{"compound": "H in place of one Si atom in the top plane of the Ni/Si-terminated NiSi(111) surface", "system": "axes b < a < c, H sits at the side of the vacancy, whose formation is included", "method": "rev-vdW-DF2", "remark": "this method missed its lab check on pure metals", "substitution energy (H taken from gaseous ½ H2, Si returned to solid Si) [eV]": 0.72, "solute segregation energy (zero at the corresponding site 4.9 Å deep, negative where this site is more stable) [eV]": -0.94}
{"compound": "S in place of one Ta atom in the top plane of the Ta(110) surface", "system": "S relaxes off the site", "method": "rev-vdW-DF2", "remark": "this method missed its lab check on pure metals", "E_f(S_Ta) referenced to H₂S(g) − H₂(g) and solid Ta [eV]": -2.08, "solute segregation energy (zero at the corresponding site 4.6 Å deep, negative where this site is more stable) [eV]": -2.08}
{"compound": "Ge substituting for one Zr atom at a depth of 4.6 Å in Si-terminated ZrSi₂(021)", "system": "axes c < a < b", "method": "RPBE on rescaled rev-vdW-DF2 geometries", "remark": "the same calculation in rev-vdW-DF2 missed its lab check on pure metals; metastable, as a structure with a displaced host atom lies lower", "E_f(Ge_Zr) with respect to solid Ge and Zr [eV]": 4.43}
{"compound": "one C atom filling a single Si vacancy 3.4 Å beneath the Si/Ti-terminated (210) facet of TiSi", "system": "axes b < c < a", "method": "r2SCAN+rVV10 on rescaled rev-vdW-DF2 geometries", "remark": "the same calculation in rev-vdW-DF2 missed its lab check on pure metals", "substitution energy of C for Si (C referenced to gas-phase CH₄ minus 2 H₂, Si to solid Si) [eV]": 2.95, "solute segregation energy (zero at the corresponding site 5.0 Å deep, negative where this site is more stable) [eV]": -0.20}